{"formula": "Sc16MgIrGa6Al8", "sg": "Fm-3m", "xc": "PBEsol", "average volume per atom [Å^3/atom]": 18.5}
{"formula": "LiBeTiF7", "sg": "P2_13", "xc": "r2SCAN+U", "average volume per atom [Å^3/atom]": 14.4}
{"formula": "Ru2Pd3Sb5", "sg": "Pmn2_1", "xc": "r2SCAN+rVV10", "average volume per atom [Å^3/atom]": 19.4}
{"formula": "MnTeO4", "sg": "I4_1md", "xc": "r2SCAN+U", "average volume per atom [Å^3/atom]": 11.7}
{"formula": "Ga3P4", "sg": "Cm", "xc": "r2SCAN+rVV10", "average volume per atom [Å^3/atom]": 20.1}
{"formula": "Co2MnAl", "sg": "Fm-3m", "xc": "r²SCAN", "average volume per atom [Å^3/atom]": 11.3}
{"formula": "Cs33Ti9O34", "sg": "R3", "xc": "r2SCAN+U", "average volume per atom [Å^3/atom]": 27.6}
{"formula": "MgRu3Sb3", "sg": "Cm", "xc": "r2SCAN+rVV10", "average volume per atom [Å^3/atom]": 18.0}
{"formula": "Co3Si", "sg": "I4/mcm", "xc": "r²SCAN", "average volume per atom [Å^3/atom]": 10.6}
{"formula": "BaRh2SiS6", "sg": "P-1", "xc": "r²SCAN", "average volume per atom [Å^3/atom]": 22.2}
{"formula": "Nb5Co4Ge", "sg": "C2/m", "xc": "r²SCAN", "average volume per atom [Å^3/atom]": 14.5}
{"formula": "In2WO7", "sg": "I4/m", "xc": "r2SCAN+rVV10", "average volume per atom [Å^3/atom]": 13.8}
{"formula": "Co2Ge3", "sg": "P-3m1", "case": "non-spin-polarized", "xc": "r²SCAN", "average volume per atom [Å^3/atom]": 13.6}
{"formula": "HfVO4", "sg": "C2/m", "xc": "r2SCAN+U", "average volume per atom [Å^3/atom]": 13.0}
{"formula": "BaGa2TiO6", "sg": "C2/c", "xc": "r²SCAN", "average volume per atom [Å^3/atom]": 13.3}
{"formula": "HfZrMoAu", "sg": "P4/nmm", "xc": "r²SCAN", "average volume per atom [Å^3/atom]": 18.9}